DFT results

Formula & System & Theory & Remark & Migration energy barrier to a distance of 10 Å, referenced to the lowest site [eV] \\
\hline
interstitially incorporated Ga in amorphous Zn$_{2}$SiO$_{4}$ & defect charge +3, ensemble average over cells & r²SCAN & not checked against measurements; a learned potential made the glass; a lower path may be missing & 2.64 \\
interstitially incorporated Ir in amorphous LaAlO$_{3}$ & defect charge +1, ensemble average over cells & DD-PBE0 on r2SCAN geometries & not checked against measurements; a learned potential made the glass; an electronic state is unsure; a saddle is unconfirmed & 3.30 \\